First-principles data

- TaRuRhCu in Pmmm, no. 47: r2SCAN+rVV10 mean density of states in a window of roughly ±0.2 eV centred on E_F 0.876 states/eV per atom, mean carrier speed at the Fermi energy 2.840 10⁵ m/s
- Al3Ga2N4As in R3m, no. 160: GGA-PBEsol mean density of states in a window of roughly ±0.2 eV centred on E_F 0.102 states/eV per atom
- WB4 in P63/mmc, no. 194: r²SCAN ΔE_f -0.2 eV per atom
- HfNb3 in Fm-3m, no. 225: MACE-MPA-0 (machine-learned potential) elastic constant C11 128.9 GPa, elastic constant C12 113.1 GPa, elastic constant C44 -7.17 GPa
- ordered Cd0.8Zn0.2S in R3m, no. 160: LDA (remark: doubtful: it includes the strain energy of another functional's geometry) ΔE_f -0.7 eV per atom
- Ag2Cu3Ge in R-3m, no. 166: GGA-PBEsol ΔE_f 0.0 eV per atom
- BaPt2P4 in Immm, no. 71: rMS-RPBEl ΔE_f -0.7 eV per atom
- Hf2Sn in I4/mmm, no. 139: N12 min. optical phonon freq. at Γ (imag. as negative) 148.1 cm^-1